Cd2GeP4 (Pnma), H at an interstitial site (H_{i}) by HSE06 => transition level ε(+1/-1) measured from the VBM 1.05 eV, transition level ε(+1/-1) measured down from the CBM 0.22 eV
AgInSeS (Cc), F-for-Se substitution (F_{Se}) by HSE06 => transition level ε(+1/0) measured from the VBM 1.21 eV, transition level ε(+1/0) measured down from the CBM 0.01 eV
Mg2SnGeN4 (Pmn2_1), Nd-for-Mg substitution (Nd_{Mg}) by r2SCAN with HSE06 band edges (remark: 4f levels left out) => transition level ε(+1/0) measured from the VBM 2.70 eV, transition level ε(+1/0) measured down from the CBM 0.03 eV
diamond cubic Si (Fd-3m), S on Si's site next to interstitial O by r2SCAN => transition level ε(+2/+1) measured from the VBM 0.20 eV, transition level ε(+1/0) measured from the VBM 0.63 eV
AuAlTe2 (P4_2/m), N-for-Te substitution (N_{Te}) by HSE06 (remark: further charges may be stable) => transition level ε(+1/-1) measured from the VBM 0.71 eV, transition level ε(+1/-1) measured down from the CBM 1.71 eV
SrCa5O6 (C2/m), O self-interstitial (O_{i}) by HSE06 => transition level ε(0/-2) measured from the VBM 3.36 eV, transition level ε(0/-2) measured down from the CBM 1.83 eV
YScO3 (P63cm), Mg on Y's site, site 4b at 1/3 2/3 0.04 by DD-RSH-CAM (remark: further charges may be stable) => transition level ε(+1/-1) measured from the VBM 1.95 eV, transition level ε(+1/-1) measured down from the CBM 4.50 eV
silver indium telluride (AgInTe2) (I-42d), H at an interstitial site (H_{i}) by r2SCAN+rVV10 with HSE06 band edges => transition level ε(+1/-1) measured from the VBM 0.75 eV, transition level ε(+1/-1) measured down from the CBM 0.24 eV